DFT results

[CCSD(T)//ωB97X-D3(BJ)] gas-phase DEA reaction SbS2 + e⁻ → SbS⁻ + S (remark: not checked against measurements): reaction threshold energy from thermochemistry at 0 K = 0.64 eV